At the r2SCAN level, Si0.61Al0.22Y0.17O1.8 glass (remark: a learned potential made the glass) shows a per-atom formation energy of -3.101 eV/atom.
At the r2SCAN+D3 level, amorphous As46S54 (remark: a learned potential made the glass) shows a per-atom formation energy of -0.052 eV/atom.
According to r2SCAN, amorphous Al72Si28 oxide (remark: a learned potential made the glass) has a per-atom formation energy of -3.046 eV/atom.
According to r2SCAN, Si0.64Sc0.27Y0.09O1.82 glass (remark: a learned potential made the glass) has a per-atom formation energy of -3.178 eV/atom.
At the r2SCAN level, silicon tantalum lanthanum oxynitride glass (Ta/(Si+Ta+La) = 0.35, La/(Si+Ta+La) = 0.29, N/(N+O) = 0.23) (remark: a learned potential made the glass) shows a per-atom formation energy of -2.701 eV/atom.
According to r2SCAN, amorphous Si51Al49 oxynitride with 34% N (remark: a learned potential made the glass) has a per-atom formation energy of -2.297 eV/atom.
At the r2SCAN level, La0.4Si0.35Al0.25O1.68 glass (remark: a learned potential made the glass) shows a per-atom formation energy of -3.329 eV/atom.
According to r2SCAN, amorphous Si48La32Mg20 oxide (remark: a learned potential made the glass) has a per-atom formation energy of -3.221 eV/atom.
At the r2SCAN level, La0.45Si0.39Al0.16O1.7 glass (remark: a learned potential made the glass) shows a per-atom formation energy of -3.351 eV/atom.
According to r2SCAN, aluminum silicon oxynitride glass (Si/(Al+Si) = 0.37, N/(N+O) = 0.29) (remark: a learned potential made the glass) has a per-atom formation energy of -2.438 eV/atom.
At the r2SCAN level, lanthanum silicon tantalum oxynitride glass (Si/(La+Si+Ta) = 0.39, Ta/(La+Si+Ta) = 0.15, N/(N+O) = 0.39) (remark: a learned potential made the glass) shows a per-atom formation energy of -2.518 eV/atom.
At the r2SCAN level, amorphous Si58Mg42 oxide (remark: a learned potential made the glass) shows a per-atom formation energy of -2.914 eV/atom.